DFT results

At the r2SCAN level, a substitutional Ni impurity at the Ga site (Ni_{Ga}) in GaAs (lowest formation energy configuration for each q) shows an elastic dipole P at charge 0, with Pij = P δij (positive for expansion of the host) of -3.2 eV.

At the r2SCAN level, Ag on Ge's site in diamond-cubic Ge (Fd-3m) (in its lowest form at each charge) (remark: the spin is unsure) shows an elastic dipole P at charge 0, with Pij = P δij (positive for expansion of the host) of 2.7 eV.

According to r2SCAN, interstitial Sb (Sb_{i}) in InP (minimum-energy geometry along the jump path) (remark: a rival form or path lies close; this method missed its lab check) has an isotropic elastic dipole in charge state +3 with the Fermi level at the VBM (positive for lattice expansion) of 17.6 eV.

At the HSE06 level, a substitutional Rh impurity at the Mg site (Rh_{Mg}) in MgO (lowest formation energy configuration for each q) (remark: the supercell may bias an open shell's anisotropy; not checked against measurements) shows an isotropic elastic dipole in charge state -1 with the Fermi level at the VBM (positive for lattice expansion) of 9.4 eV.